r2SCAN gives ZrVAg2Ga4 in P4mm, no. 99 a magnetic moment per atom of 0.26 μB per atom.